Calculated properties

revTPSS run on HfZrN2 (R-3m) (remark: doubtful: it includes the strain energy of another functional's geometry) finished: energy of formation = -1.88 eV/atom